[PET-MAD-S 1.6 (machine-learned potential)] Cd4ZnS4Te (I-4m2): Hill-averaged shear modulus GH = 17.70 GPa, Young's modulus E in the Hill approximation = 48.09 GPa, c11 = 86.95 GPa, c12 = 33.71 GPa, c13 = 50.00 GPa, c33 = 70.05 GPa
[DFT-PBEsol] Ba2ZrFeO6 (Fm-3m) (remark: doubtful): Hill-averaged shear modulus GH = 105.6 GPa, Young's modulus E in the Hill approximation = 263.8 GPa, c11 = 321.4 GPa, c12 = 102.7 GPa, c44 = 103.1 GPa, Hill-averaged Poisson ratio = 0.250
[MACE-MPA-0 (machine-learned potential)] MgAs4O8 (P-1): Hill-averaged shear modulus GH = 18.82 GPa, Young's modulus E in the Hill approximation = 47.37 GPa, Hill-averaged Poisson ratio = 0.258, polycrystalline longitudinal sound velocity = 3.896 km s⁻¹, transverse acoustic velocity vT in polycrystalline form = 2.224 km s⁻¹, θD from the mean sound velocity = 297.2 K
[PET-OMAD-S (machine-learned potential)] YNi2Si2 (I4/mmm): Hill-averaged shear modulus GH = 67.80 GPa, Young's modulus E in the Hill approximation = 174.8 GPa, c11 = 228.9 GPa, c12 = 69.54 GPa, c13 = 107.4 GPa, c33 = 217.6 GPa
[MACE-MPA-0 (machine-learned potential)] CoPdB2 (Amm2): Hill-averaged shear modulus GH = 82.31 GPa, Young's modulus E in the Hill approximation = 220.2 GPa, Hill-averaged Poisson ratio = 0.338, polycrystalline longitudinal sound velocity = 6.296 km s⁻¹, transverse acoustic velocity vT in polycrystalline form = 3.118 km s⁻¹, θD from the mean sound velocity = 497.8 K
[MACE-MPA-0 (machine-learned potential)] HfTiSi (I4/mmm): Hill-averaged shear modulus GH = 78.55 GPa, Young's modulus E in the Hill approximation = 201.1 GPa, c11 = 192.8 GPa, c12 = 123.1 GPa, c13 = 118.4 GPa, c33 = 286.6 GPa
[DFT-PBEsol] NaKO (R3m): Hill-averaged shear modulus GH = 16.67 GPa, Young's modulus E in the Hill approximation = 42.32 GPa, c11 = 66.88 GPa, c12 = 20.58 GPa, c13 = 19.75 GPa
[DFT-PBEsol] BaSrCaFeO5 (Imm2) (remark: doubtful): Hill-averaged shear modulus GH = 62.38 GPa, Young's modulus E in the Hill approximation = 159.3 GPa, largest normal-mode wavenumber at the simulation cell's Brillouin-zone center = 574.8 cm^-1, BaSr2FeO5–BaCa2FeO5 mixing energy (Immm endmembers as reference) = 8.722 meV per atom, Hill-averaged Poisson ratio = 0.277, polycrystalline longitudinal sound velocity = 6.077 km s⁻¹